Task: estimate the r²SCAN result for Al1 As1 [F4̄3m] (uniaxial tension along [100] superimposed on a constant hydrostatic tensile stress of 2 GPa, other stress components relaxed, stress and strain relative to the hydrostatic state).
Answer: minimum Al–As distance at maximum stress among atoms that are neighbors in the unstrained crystal 2.74 Å and longest Al-As distance at maximum stress among pairs that are neighbours in the undeformed lattice 2.74 Å